tetragonal FeTe (P4/nmm), neutral Fe interstitial, 32-atom cell, Te-rich by r2SCAN+rVV10 -> formation energy 0.0 eV
trigonal ordered InTe0.25Se0.25S0.5 (#156), neutral Te vacancy (V_Te), supercell size: 32 atoms, reference: pure elements by r2SCAN+rVV10 -> formation energy 1.6 eV
hP12-WB2 (P63/mmc), neutral B vacancy (site 1 of 3), 48-atom cell, B-rich by r2SCAN -> formation energy 2.6 eV
trigonal As1 Ga3 Sb2 (#156), neutral native Ga interstitial (Ga_i), supercell size: 24 atoms, reference: pure elements by MACE-MPA-0 (machine-learned potential) -> formation energy 1.4 eV
MgZnSi2N4 (P21), neutral N vacancy (site 4 of 4), 32-atom cell, from the pure elements by PBEsol (remark: doubtful) -> formation energy 5.5 eV
calcite-type gallium borate, neutral Ga antisite on the B site (Ga_B), supercell size: 40 atoms, reference: pure elements by PET-OMat-S (machine-learned potential) -> formation energy 3.3 eV
tetragonal As1 In3 P2 (#119), neutral As vacancy (V_As), supercell size: 30 atoms, reference: pure elements by PBE (remark: doubtful) -> formation energy 2.3 eV
cubic cuprous oxide (#224), neutral O vacancy (V_O), 24-atom supercell, O-rich conditions by PBEsol -> formation energy 2.2 eV
SnGe3Si2N8 (Imm2), neutral Sn-on-Si antisite, 28-atom cell, from the pure elements by MACE-MPA-0 (machine-learned potential) -> formation energy 3.1 eV
Sc4InN5 (C2/m), neutral N vacancy (next to 2 In and 4 Sc), 30-atom cell, from the pure elements by PBE+rVV10L (remark: doubtful: it includes the strain energy of another functional's geometry) -> formation energy 2.3 eV
Ga4Se3S (P3m1), neutral Se vacancy (site 1 of 3), 32-atom cell, from the pure elements by PBE+D3(BJ) -> formation energy 2.8 eV
rhombohedral Ga-Al compound Ga2Al5 (#166), neutral native Ga interstitial (Ga_i), 28-atom supercell, Ga-rich conditions by PBE -> formation energy 1.5 eV
LaAlO3 (Cmcm), neutral Al vacancy (site 2 of 2), 30-atom cell, from the pure elements by PBEsol -> formation energy 12.1 eV
GdB6 (Pm-3m), neutral B vacancy, 28-atom cell, B-rich by PBEsol -> formation energy 3.3 eV
rhombohedral CoNiSi4 (cobalt nickel silicide) (#166), neutral Si antisite on the Ni site (Si_Ni), supercell size: 24 atoms, reference: pure elements by SevenNet-0 (machine-learned potential) -> formation energy 2.3 eV
tungsten disulfide, neutral S vacancy (V_S) in a sheet, 36-atom supercell, S-rich conditions by PBEsol (remark: doubtful: it includes the strain energy of another functional's geometry) -> formation energy 3.2 eV